First-principles data

DFT-PBE gives V_N⁰ (site 2 of 4) in GeSi2N4 [P2_1/m] (28-atom host supercell, chemical potentials taken from the elemental phases) (remark: doubtful) an energy of formation of 4.35 eV. rev-vdW-DF2 predicts that V_Mo⁰ in MoNbSe2Te2 [P-6m2] (24-atom host supercell, chemical potentials taken from the elemental phases) has an energy of formation of 2.66 eV. DFT-PBEsol predicts that a neutral Ge vacancy in PbGe [F-43m] (32-atom cell, Ge-rich) (remark: doubtful) has an energy of formation of 0.61 eV. PET-OMat-S (machine-learned potential) gives V_Co⁰ (site 1 of 2) in NiCo2Fe [I-4m2] (32-atom host supercell, chemical potentials taken from the elemental phases) an energy of formation of 1.82 eV. PBE+D4 gives V_In⁰ in GaInSe2 [R3m] (28-atom host supercell, chemical potentials taken from the elemental phases) (remark: doubtful: it includes the strain energy of another functional's geometry) an energy of formation of 2.98 eV. DFT-r2SCAN gives a neutral P vacancy in Ga2InP2As [Cm] (30-atom cell, from the pure elements) (remark: doubtful: it includes the strain energy of another functional's geometry) an energy of formation of 3.44 eV. PET-OMat-S (machine-learned potential) gives V_Ga⁰ (site 4 of 5) in Ga5InAs2Sb4 [P3m1] (36-atom host supercell, chemical potentials taken from the elemental phases) an energy of formation of 2.05 eV. DFT-PBE predicts that a neutral In-on-Ag antisite in φ-AgIn2 [I4/mcm] (24-atom cell, Ag-rich) has an energy of formation of 0.51 eV. DFT-PBE predicts that V_C⁰ (site 2 of 2) in 2H graphite (C) (36-atom host supercell, chemical potentials taken from the elemental phases) (remark: doubtful: it includes the strain energy of another functional's geometry) has an energy of formation of 7.80 eV. PBE+D3 predicts that V_Al⁰ (site 1 of 2) in AlGa2Sb3 [P3m1] (36-atom host supercell, chemical potentials taken from the elemental phases) (remark: doubtful: it includes the strain energy of another functional's geometry) has an energy of formation of 1.90 eV. DFT-PBEsol gives V_Pb⁰ in α-PbO2 [Pbcn] (24-atom cell, Pb-rich growth conditions) an energy of formation of 9.75 eV. PW91 gives Mo_S⁰ (next to 3 Mo) in MoWS4 [P-6m2] (24-atom host supercell, chemical potentials taken from the elemental phases) (remark: doubtful: it includes the strain energy of another functional's geometry) an energy of formation of 4.86 eV. r2SCAN+rVV10 gives V_N⁰ in c-BN (32-atom cell, B-rich growth conditions) an energy of formation of 5.76 eV. DFT-PBE gives V_C⁰ in NbTaC2 [R-3m] (28-atom host supercell, chemical potentials taken from the elemental phases) an energy of formation of 0.30 eV. PBE+D3(BJ) gives Al_P⁰ in GaAlNP [R3m] (28-atom host supercell, chemical potentials taken from the elemental phases) (remark: doubtful: it includes the strain energy of another functional's geometry) an energy of formation of 2.34 eV. DFT-r2SCAN gives V_Si⁰ (site 5 of 5) in Ge3Si5 [Cm] (32-atom cell, Ge-rich growth conditions) (remark: doubtful: it includes the strain energy of another functional's geometry) an energy of formation of 2.93 eV. r2SCAN+D3(BJ) gives a neutral S interstitial in Hf2S3Se [P3m1] (24-atom cell, from the pure elements) an energy of formation of 1.33 eV. DFT (LDA) gives V_Zr⁰ in ZrSiS [Cmme] (+1.6% biaxial (110) strain, 24-atom supercell, elemental reference states) (remark: doubtful: it includes the strain energy of another functional's geometry) an energy of formation of 5.04 eV. DFT-PBEsol predicts that V_C⁰ (site 1 of 3) in Ta4HfC5 [R-3m] (40-atom host supercell, chemical potentials taken from the elemental phases) has an energy of formation of 1.21 eV. DFT-PBE predicts that V_Pd⁰ (5-fold site) in Pd2SrAs2 [P4/nmm] (30-atom host supercell, chemical potentials taken from the elemental phases) has an energy of formation of 1.26 eV. LAK predicts that a neutral Nb-on-Al antisite (next to 8 Al and 4 Ti) in Ti4Nb3Al9 [P4/mmm] (32-atom cell, from the pure elements) (remark: doubtful: it includes the strain energy of another functional's geometry) has an energy of formation of -0.86 eV. DFT-PBEsol predicts that V_P⁰ in In4AsP3 [P-43m] (32-atom host supercell, chemical potentials taken from the elemental phases) (remark: doubtful) has an energy of formation of 2.43 eV. DFT (LDA) gives Si_Pd⁰ in PdPtSi2 [Pmn2_1] (32-atom host supercell, chemical potentials taken from the elemental phases) an energy of formation of 2.90 eV. DFT-r2SCAN gives a neutral Sn-on-Pb antisite (site 2 of 2) in Pb3Ti2SnO9 [Cmm2] (30-atom cell, from the pure elements) (remark: doubtful: it includes the strain energy of another functional's geometry) an energy of formation of 0.39 eV.